Computed values

When Ga on Hf's site next to a vacancy of O in HfZrO4 (Pc) (on the O site with 2 Hf + 1 Zr neighbours at a mean 2.11 Å, net spin 0 μB at charge +1 and 1 μB at charge 0, in a metastable form at charge +1) is calculated with r²SCAN (remark: one charge is never the lowest (negative U); the host also self-traps holes; such energies were too low in their lab check), the vertical optical emission energy, defect to valence band, charge 0 before capture is 1.87 eV and the vertical optical ionization energy, hole to the valence band, initial charge state +1 is 4.32 eV.